DFT results

## gas-phase dissociation dmae → CH2NMe2 + HCHO, parent molecule: 2-dimethylaminoethoxyl radical
r2SCAN-D4//ωB97X-D3(BJ) results
remark: not checked against measurements
bond dissociation energy at 0 K: 0.44 eV

## Si(100)-(2×1):H with one H per dimer atom, reaction Hf(MeCp)2Me2 → Hf(MeCp)2Me* + Me* (opening one of the surface's Si-Si bonds; Hf(MeCp)2Me2 = dimethylbis(methylcyclopentadienyl)hafnium), 1.18 nm² cell, gas at 10 Pa
transition-state theory on r2SCAN+rVV10 results
remark: this method missed its lab check on sticking probabilities; a lower path may exist; a structure isn't fully relaxed; crowded by its periodic images; the product can fall back, so it assumes a further step that takes 1 s; with estimated vibrations
log10 of net reaction events per site per second at 150 °C, disregarding competing reactions: -17.8
log10 of net reaction events per site per second at 250 °C, disregarding competing reactions: -14.8
log10 of net reaction events per site per second at 350 °C, disregarding competing reactions: -13.3
log10 of net reaction events per site per second at 450 °C, disregarding competing reactions: -13.4

## an isolated pair of neutral Nb and Ru atoms, lowest electronic state found, spin-unrestricted
scalar-relativistic r2SCAN results
remark: spin-contaminated, so the true ground state's may differ
number of unpaired electrons (n_α − n_β) at r = 0.4 Å: 1
number of unpaired electrons (n_α − n_β) at r = 1.6 Å: 1
number of unpaired electrons (n_α − n_β) at r = 2 Å: 1

## the gas-phase dissociative electron attachment e⁻ + AsOF2 → AsOF⁻ + F
PBE0-D3(BJ)//ωB97X-D3(BJ) results
remark: not checked against measurements
thermodynamic energy threshold E_thr at 0 K: 1.14 eV

## initially bare MgO(100) surface at HBr coverage of 0.7 nm⁻², 1.41 nm² cell
r2SCAN+rVV10 results
vacuum-level shift ΔE_vac from the unmodified surface, with the slab-interior potential as reference: 0.99 eV

## 5-atom Au cluster supported on α-cristobalite SiO₂(101) with a single-silanol density of 4.9 nm⁻², lowest form found, unreacted with the surface
rev-vdW-DF2 results
remark: the same calculation in r2SCAN+rVV10 missed its lab check
−E_form per atom of the adsorbed cluster, relative to isolated adatoms (positive = stable): 1.58 eV
formation energy per metal atom (reference: bulk metal): 1.43 eV
E_bind per atom, free-atom reference (positive = stable): 1.94 eV
binding energy relative to separate adsorbed clusters of 3 and 2 atoms (positive if bound): 1.40 eV

## amorphous InGaZnO_x (In/Ga/Zn molar ratio 1/3/2), O atom (bonded to 1 In, 1 Ga and 2 Zn; 2.67 Å from the defect) at an O vacancy (charge 0; the missing O was bonded to 1 Ga and 3 Zn; nearest metals Zn at 1.4 Å, Ga at 1.6 Å, Zn at 2.0 Å, Zn at 2.0 Å and Ga at 3.1 Å)
r2SCAN meta-GGA results
remark: such values missed their lab check; a learned potential made the glass; the sign means little, as η is near 1
¹⁷O quadrupolar coupling constant C_Q: 3.22 MHz
asymmetry parameter η of the electric field gradient tensor: 0.98

## aqueous Si-N bond scission in Si(NHSiH₃)₂(OH)-NHSiH₃ (a cluster representing silicon nitride) by H₃PO₄ in the presence of H₃O⁺, 3 further explicit waters, etchant at 1 mol/L, its parts already together, associative path
ωB97M-V/SMD//B3LYP-D4 results
remark: this method missed its lab check; ωB97M-V's Si-N barriers are far below those from measured etch rates
Gibbs free energy of activation ΔG‡ at 25 °C for the greatest climb from the reactants or any previously reached minimum: 35.8 kJ/mol
base-10 logarithm of the per-bond Eyring rate in s⁻¹ at 25 °C and a pre-associated etchant concentration of 1 mol L⁻¹: 6.5

## parallel-plate capacitor of wurtzite-type Al₀.₆₇Sc₀.₃₃N(0001) with both Pt(111) plates grounded, 8 cation planes thick, ordered alloy with zigzag chains of the rarer cation, fcc Pt strained to fit the film, abrupt single-domain model, with 1/3 N removed for each outermost cation at its top interface, polarized away from the top interface
PBEsol on r2SCAN+rVV10 geometries results
remark: not checked against measurements
internal electric field along the film normal (positive along the polarization): 3.1 MV/cm

## bare Cu(111), tricarbonyl(trimethylenemethane)ruthenium adsorbed on a full inhibitor layer of hexafluoroacetylacetone (enol) (bound by Hhfac → C5HO2F6* + ½ H2; 2.7 per nm²), 1.48 nm² cell
rev-vdW-DF2//r2SCAN+rVV10 results
remark: not checked against measurements
E_ads of the molecule (negative = bound): -0.31 eV

## GaAs:C (F-43m, [C] = 1.4×10²¹ cm⁻³, 6.25% of the Ga sublattice), periodic array of neutral dopants, at the undoped r2SCAN lattice, no spin-orbit coupling
LAK on r2SCAN geometries results
remark: not checked against measurements; its carriers are neither clearly free nor bound
calculated mean energy of the minority-spin in-gap impurity band above the valence band maximum: 1.30 eV
calculated offset from the valence band maximum to the lower edge of the minority-spin in-gap dopant band: 0.59 eV
calculated in-gap IB maximum, E_max − E_v (minority spin): 1.49 eV
minority-spin in-gap impurity band filling: 35 %
dopant (C) contribution to the spin-minority defect band in the gap: 18 %
combined contribution of the sites adjacent to the C dopant to the spin-minority defect band in the gap: 33 %

## hydroxylated m-ZrO₂(1̄11), bridging OH coverage 4.5 nm⁻², reaction [C4H11O3P]* + Ru(tmm)(CO)3 → [C4H11O3P]Ru(tmm)(CO)2* + CO (Ru(tmm)(CO)3 = tricarbonyl(trimethylenemethane)ruthenium) at a full inhibitor layer of butylphosphonic acid (bound by BuPO3H2 + OH* → PC4H10O3* + H2O; 4.5 per nm²), less one molecule per cell,, 1.33 nm² cell, gas at 10 Pa
transition-state theory on r2SCAN+rVV10 results
remark: not checked against measurements; from a constrained structure, not a true saddle; the reference layer relaxed to a lower form; with estimated vibrations
log10 of net reaction events per site per second at 150 °C, disregarding competing reactions: -23.0
log10 of net reaction events per site per second at 250 °C, disregarding competing reactions: -18.7
log10 of net reaction events per site per second at 350 °C, disregarding competing reactions: -15.7